Computed values

amorphous indium gallium zinc oxide with an atomic ratio of In:Ga:Zn = 5:1:3, interstitial H (charge -1; with two electrons trapped on metals); r²SCAN (remark: not checked against measurements; a learned potential made the glass; without the cell's charged background, about 0.2 eV higher per unit of positive charge; with the core hole its sign may differ; most sites may ionize in a larger cell; some sites aren't minima in HSE06; most sites include a lasting rearrangement of the glass; most sites are probably less stable than at charge +1); initial-state O 1s binding energy shift (averaged over non-hydroxyl O within 4 Å of the defect, relative to the same atoms in the defect-free structure, mean of 26 sites) -0.03 eV; initial-state O 1s ⟨E$_{B}$(with defect) − E$_{B}$(without defect)⟩ over the same non-OH O atoms within 4 Å of the defect (minimum of 26 sites) -0.20 eV; initial-state O 1s binding energy shift (averaged over non-hydroxyl O within 4 Å of the defect, relative to the same atoms in the defect-free structure, maximum of 26 sites) 0.17 eV
amorphous indium gallium zinc oxide with an atomic ratio of In:Ga:Zn = 3:1:1, O atom (bonded to 3 In at 2.09 to 2.15 Å), defect-free, quenched sample 5; r²SCAN (remark: such values missed their lab check; a learned potential made the glass); C_Q (e²qQ/h) of ¹⁷O 4.72 MHz; η (EFG) 0.63
monoclinic zirconium oxide, zirconium-site yttrium, net spin 2 μB at charge +1 and 1 μB at charge 0, in a metastable form at charge +1; HISS (remark: the same atoms are lower as another defect; such values missed their lab check); E$_{em}$^vert (e⁻ capture, initial q = +1) 3.96 eV
MgO (space group Fm-3m), Li on Mg's site next to N on O's site, charge -1, spin 1/2, about C4v symmetry, nucleus: N with 5 Mg at 2.10 to 2.14 Å and 1 Li at 2.23 Å, part of the defect and with the most spin; r2SCAN on HSE06 geometries; ¹⁴N NQCC 6.90 MHz; integrated spin magnetization in the atom's Voronoi volume 0.788 electrons
isolated O adatom on Ni(100); transition-state theory on RPBE (remark: the same calculation in r2SCAN+rVV10 missed its lab check on barriers); surface-diffusion hop rate per path, lowest-barrier direction, 25 °C 760 s⁻¹; surface-diffusion hop rate per path, lowest-barrier direction, 100 °C 69000 s⁻¹; surface-diffusion hop rate per path, lowest-barrier direction, 250 °C 1.2e+07 s⁻¹; surface-diffusion hop rate per path, lowest-barrier direction, 400 °C 2e+08 s⁻¹
the reaction CF3C(O)CC(CF3)O* → CF2C(O)CC(CF3)O* + F* on Rh(100); harmonic transition-state theory on optB88-vdW//rev-vdW-DF2 (remark: the same calculation in rev-vdW-DF2 missed its lab check on barriers); log10 of the forward rate constant in s⁻¹ at 200 °C 3.2; log10 of the forward rate constant in s⁻¹ at 300 °C 4.9; log10 of the forward rate constant in s⁻¹ at 400 °C 6.1; log10 of the backward rate constant in site⁻¹ s⁻¹ at 300 °C and unit coverages 4.3
conversion of adsorbed HCOOH to adsorbed COOH plus adsorbed hydrogen on Ru(0001) covered beforehand by 0.6 p-cymene per nm², 1.59 nm² cell, cymene: p-cymene; harmonic transition-state theory on r2SCAN+rVV10//rev-vdW-DF2 (remark: the same calculation in rev-vdW-DF2 missed its lab check on clean surfaces' barriers; any barrier to entering the layer is left out); log10 of the reactive sticking coefficient at 300 °C, neglecting site blocking by the layer 0.0
reaction Ru(acac)2(CO)* → Ru(acac)(CO)* + acac* on Al/Ru-terminated RuAl(110), acac: acetylacetonate; optB88-vdW//rev-vdW-DF2 (remark: this method puts whole depositions too far uphill); ΔE$_{r}$ (each adsorbed species calculated separately) -0.45 eV
reaction Al(N(CH3)2)3* → Al(N(CH3)2)2* + N(CH3)2* on Al/Ni-terminated NiAl(110) precovered with 2.4 acac per nm², 1.64 nm² cell, acac: acetylacetonate; harmonic transition-state theory on optB88-vdW//rev-vdW-DF2 (remark: the same calculation in rev-vdW-DF2 missed its lab check on clean surfaces' barriers; may be too fast, as any rise to the separated fragments isn't counted); log10 of the forward rate constant in s⁻¹ at 200 °C 4.4; log10 of the forward rate constant in s⁻¹ at 300 °C 5.9; log10 of the forward rate constant in s⁻¹ at 400 °C 6.9; log10 of the reactive sticking coefficient at 300 °C, neglecting site blocking by the layer -9.9
polar orthorhombic (Pca21) HfO$_{2}$ with Ca on 6.25% of the cation sites and compensating vacancies on 3.12% of the O sites, clamped to the polar phase's (001) plane at 0% biaxial strain, in its own lowest orientation, one quasi-random Hf30Ca2O62 cell; r2SCAN+rVV10 (remark: not checked against measurements); calculated E$_{gap}$ (counting any defect levels) 4.0 eV
pristine Pt(111), ordered monolayer of the phosphonic acid C12H24F3O3P (R-PO(OH)2 → RPO3H* + ½ H2, R = 12,12,12-trifluorododecyl); BEEF-vdW on rev-vdW-DF2 geometries (remark: not checked against measurements; a small difference, which magnifies errors; at one density or more, includes a rearrangement of the surface); ΔE$_{rxn}$ per additional molecule for a coverage change from 4.28 to 5.00 nm⁻² (exothermic if negative) 1.2 eV
the aqueous cleavage of the Si-N bond of SiF3-NHCH3 (a cluster model of SiCN) by F⁻, 3 further explicit waters, etchant at 1 mol/L, associative path; r2SCAN-D4/SMD//B3LYP-D4 (remark: this method missed its lab check; the change with temperature is unreliable; ωB97M-V's Si-N barriers are far below those from measured etch rates); log10(k$_{Eyring}$/s⁻¹) per bond at 80 °C with 1 mol/L etchant 6.4
hexafluorobutadiene adsorbed on bare θ-TaN(0001), ending in Ta, coverage 1.12 per nm², intact; r2SCAN+rVV10 (remark: the surface is metastable, as it has a lower form; at best metastable, as a reacted form is lower in r2SCAN+rVV10); shortest nonbonded F···Ta distance between adsorbate F and surface Ta 3.27 Å
H$_{3}$PO$_{4}$-induced splitting of the Si–N bond in a water-solvated silicon nitride cluster (SiF$_{3}$-NHSiH$_{3}$), 4 further explicit waters, etchant at 1 mol/L, associative path; LC-ωPBE-D3(BJ)/SMD//B3LYP-D4 (remark: this method missed its lab check; in ωB97M-V/SMD it lies below a neighboring minimum, so is no barrier from that side); free energy of the H-transfer transition state TS4 relative to the isolated reactants at 25 °C -42.0 kJ mol⁻¹
GaN(10$\bar{1}$0) (clean surface), C atom (bonded to 3 H and Pt; C-Pt 2.04 Å; one of 2 alike) of intact adsorbed Pt(MeCp)Me3, coverage 1.01 per nm²; r2SCAN on r2SCAN+rVV10 geometries (remark: partly dissociated, with a bond stretched by over 18%; at best metastable, as a reacted form is lower); Bader charge on C in the ground state -0.07 e; final-state partial charge on C from Bader analysis, including the charge of the core hole -1.02 e; extra electrons in the adsorbate's Bader volumes with the core hole relative to the ground state (overestimate of charge transfer) 0.33; initial-state C 1s CLS range over like atoms (max − min) 0.17 eV
zinc-blende Si$_{0.5}$Ge$_{0.5}$ (space group F$\bar{4}$3m), silicon-site palladium, an ordered alloy, charge -1, spin 1/2, about C1 symmetry, nucleus: Ge with 3 Si at 2.38 to 2.41 Å and 1 Pd at 2.42 Å, 2.42 Å from the atom with the most spin; HSE06 (remark: not the lowest state that a search found; the ground state is unsure; sensitive to the k-mesh; rough, as it's sensitive to the k-mesh; the isotropic part lacks core polarization); isotropic component of the germanium-73 hyperfine tensor -103 MHz; ⁷³Ge dipolar hyperfine constant T (A∥ = a$_{iso}$ + 2T) -9.86 MHz